Simulation summary

Calculations on the scandium tantalum oxide ScTaO$_4$ (#15) with GGA-PBEsol yield a V/N of 11 Å3/atom.